PET-OMAD-S (machine-learned potential) run on Ga₂NP (Pmn2₁) finished: isotropic shear modulus μ (Hill approximation) = 57.70 GPa, modulus of elasticity (Hill average) = 148.0 GPa, Voigt-Reuss-Hill Poisson ratio ν_VRH = 0.282, empirically predicted hardness HV = 8.712 GPa, longitudinal wave speed cL in a polycrystal = 6.154 km s⁻¹, speed of sound (shear waves, polycrystal) = 3.388 km s⁻¹
DFT-PBEsol run on NiCo₂TiO₆ (R3) finished: isotropic shear modulus μ (Hill approximation) = 93.24 GPa, modulus of elasticity (Hill average) = 248.4 GPa, C11 = 373.1 GPa, C12 = 187.6 GPa, C13 = 193.6 GPa, C33 = 325.2 GPa
MACE-MPA-0 (machine-learned potential) run on PbTiP2O8 (C2/m) finished: isotropic shear modulus μ (Hill approximation) = 40.05 GPa, modulus of elasticity (Hill average) = 99.67 GPa, Voigt-Reuss-Hill Poisson ratio ν_VRH = 0.244, longitudinal wave speed cL in a polycrystal = 5.153 km s⁻¹, speed of sound (shear waves, polycrystal) = 2.998 km s⁻¹, elastic-constant Debye temperature TD = 412.6 K
PET-MAD-S 1.6 (machine-learned potential) run on BaAg2Si (P63/mmc) finished: isotropic shear modulus μ (Hill approximation) = 20.50 GPa, modulus of elasticity (Hill average) = 53.54 GPa, C11 = 90.60 GPa, C12 = 42.96 GPa, C13 = 23.65 GPa, C33 = 64.21 GPa
PET-OMat-S (machine-learned potential) run on ZrCu₂Ni₂In (P-4m2) finished: isotropic shear modulus μ (Hill approximation) = 57.98 GPa, modulus of elasticity (Hill average) = 152.5 GPa, C11 = 224.6 GPa, C12 = 79.70 GPa, C13 = 108.3 GPa, C33 = 195.9 GPa
MACE-MPA-0 (machine-learned potential) run on Zr₄NbCN₄ (R3m) finished: isotropic shear modulus μ (Hill approximation) = 133.4 GPa, modulus of elasticity (Hill average) = 343.0 GPa, C11 = 439.8 GPa, C12 = 175.4 GPa, C13 = 189.5 GPa, C33 = 408.8 GPa
GFN1-xTB (tight binding) run on Ag₆Cu (R-3) finished: isotropic shear modulus μ (Hill approximation) = 18.53 GPa, modulus of elasticity (Hill average) = 52.59 GPa, C11 = 138.3 GPa, C12 = 96.29 GPa, C13 = 90.91 GPa, C33 = 144.5 GPa
PET-OMat-S (machine-learned potential) run on Ti₈Fe₆IrPt (I4/mmm) finished: isotropic shear modulus μ (Hill approximation) = 69.89 GPa, modulus of elasticity (Hill average) = 185.9 GPa, C11 = 261.0 GPa, C12 = 121.9 GPa, C13 = 153.8 GPa, C33 = 268.3 GPa
SevenNet-l3i5 (machine-learned potential) run on BiNiO₃ (bismuth nickel oxide) (Pm-3m) finished: isotropic shear modulus μ (Hill approximation) = 71.07 GPa, modulus of elasticity (Hill average) = 187.9 GPa, ΔE relative to R-3c = 147.8 meV/atom, Voigt-Reuss-Hill Poisson ratio ν_VRH = 0.322, longitudinal wave speed cL in a polycrystal = 5.331 km s⁻¹, speed of sound (shear waves, polycrystal) = 2.732 km s⁻¹
PET-OMat-S (machine-learned potential) run on Mn₅Al₂C₃ (R-3m) finished: isotropic shear modulus μ (Hill approximation) = 91.42 GPa, modulus of elasticity (Hill average) = 231.4 GPa, C11 = 297.1 GPa, C12 = 114.7 GPa, C13 = 94.62 GPa, C33 = 279.4 GPa
r2SCAN+D3(BJ) run on InHO (P-1) finished: isotropic shear modulus μ (Hill approximation) = 15.00 GPa, modulus of elasticity (Hill average) = 39.23 GPa, Voigt-Reuss-Hill Poisson ratio ν_VRH = 0.307
DFT-PBEsol run on Sr4Ga6O12S (I-43m) finished: isotropic shear modulus μ (Hill approximation) = 17.97 GPa, modulus of elasticity (Hill average) = 50.22 GPa, C11 = 100.3 GPa, C12 = 71.85 GPa, C44 = 21.03 GPa
PET-MAD-S 1.6 (machine-learned potential) run on Pd₂Ga (I4/mcm) finished: isotropic shear modulus μ (Hill approximation) = 34.75 GPa, modulus of elasticity (Hill average) = 96.13 GPa, C11 = 189.6 GPa, C12 = 155.7 GPa, C13 = 98.75 GPa, C33 = 170.7 GPa
PET-MAD-S 1.6 (machine-learned potential) run on Ti₃Mo (Cmcm) (remark: doubtful: it relaxed to a cell whose proportions differ from the given one's by over 8%) finished: isotropic shear modulus μ (Hill approximation) = 39.54 GPa, modulus of elasticity (Hill average) = 107.3 GPa, ΔE relative to Immm = 47.01 meV/atom, Voigt-Reuss-Hill Poisson ratio ν_VRH = 0.356, longitudinal wave speed cL in a polycrystal = 5.447 km s⁻¹, speed of sound (shear waves, polycrystal) = 2.572 km s⁻¹
PET-OMat-S (machine-learned potential) run on ordered PbSe₀.₈Te₀.₂ (I4/m) finished: isotropic shear modulus μ (Hill approximation) = 21.22 GPa, modulus of elasticity (Hill average) = 54.62 GPa, C11 = 92.01 GPa, C12 = 24.81 GPa, C13 = 11.96 GPa, C33 = 102.7 GPa
EAM (force field) run on ordered TaW₀.₈Mo₀.₂ (P4/mmm) finished: isotropic shear modulus μ (Hill approximation) = 99.68 GPa, modulus of elasticity (Hill average) = 262.3 GPa, C11 = 343.7 GPa, C12 = 183.7 GPa, C13 = 184.0 GPa, C33 = 344.3 GPa